Simulation summary

According to r2SCAN, Y_{Ta} in Ta2N [P-31m, trigonal] has a Bader charge on Y of 1.48 e, an Y magnetic moment of 0 Bohr magnetons, a relaxation volume of 6.7 Å3 and a d_min(Y-N) of 2.26 Å.

At the r2SCAN level, the Y_{Al}–N_{i} center in AlN (charge +3, atom: Y with 6 N at 2.14 to 3.05 Å, part of the defect) shows an Y Bader charge q (ground state) of 1.97 e.

According to r²SCAN+rVV10, single Y atom on freestanding 1H-MoSe2 monolayer with two adjacent Se column vacancies (four Se atoms missing) (as adsorbed) has a Bader charge of Y of 1.63 e, a Hirshfeld magnetic moment of Y of 0.01 Bohr magnetons, a net spin magnetization of 1 Bohr magnetons, a d_min(Y–Mo) of 2.81 Å and a d_min(Y–Se) of 2.83 Å.

At the r2SCAN level, one extra Y atom in organosilicate glass (SiCOH) with a 1:1 methyl:Si ratio (charge state +1, averaged over cells) (remark: the glass is a bond-switching model) shows an Y Bader charge, initial configuration of migration of 2.30 e, a M_tot (initial state of migration) of 0.0 Bohr magnetons, a nearest-neighbour distance of Y in the initial state of migration of 2.08 Å and an E_strain(IS) of the amorphous host, migration of 9.81 eV.

At the r2SCAN level, an excess Y atom in non-crystalline Ru70Ta30 (geometry-optimized from the largest cavities, site average) (remark: a learned potential made the glass) shows a Bader partial charge of yttrium at rest, not at the saddle point of 1.54 e, a Bader volume of Y at rest of 13.5 Å3, a magnetic moment on Y at its relaxed site of 0 Bohr magnetons and an equilibrium distance between Y and the closest atom of 2.68 Å.

According to r²SCAN on r²SCAN+rVV10 geometries, a surface Y atom (bonded to 5 O, and to Cl of the adsorbate; 1.5 Å below the adsorbate-free surface's top heavy atom) beside reacted MoO2Cl2 (split into ClMoO2 (on O and Y) and Cl (on Y)) on hydroxylated bixbyite Y2O3(111) surface with 3.1 bridging OH groups per nm² (at a coverage of 0.52/nm²) (remark: other products may be lower) has a ground-state q_Bader(Y) of 2.18 e and an atoms-in-molecules (AIM) charge on Y with the core vacancy present and its charge counted of 2.48 e.

According to r2SCAN, the Y_{La}–Y_{La} center in A-type La2O3 (charge 0, atom: Y with 7 O at 2.24 to 2.74 Å, part of the defect) has an Y Bader charge q (ground state) of 2.19 e.

At the r2SCAN level, the Y_{Ca}–V_{F} center in cubic CaF2 (charge 0, atom: Y with 7 F at 2.29 to 2.50 Å, part of the defect) shows an Y Bader charge q (ground state) of 1.33 e.

According to r2SCAN, Y diffusion by exchange with a vacancy in Al2Au [Fm-3m, cubic] (occupying the Al lattice site, associated with a missing Al atom) has a Bader charge on Y in the most stable configuration of 1.75 e, a m_Y, lowest-energy state of 0 Bohr magnetons, a defect-induced volume change upon relaxation, lowest-energy state of 10.6 Å3, a nearest yttrium-gold separation in the lowest-energy state of 2.72 Å and a nearest yttrium-aluminum separation in the lowest-energy state of 3.18 Å.

At the r²SCAN+rVV10 level, one Y atom on free-standing monolayer 1T-TiS2 with one S vacancy in the upper face (where it lands from below) shows a Bader charge of Y of 1.88 e, a d_min(Y–S) of 2.46 Å and a d_min(Y–Ti) of 3.54 Å.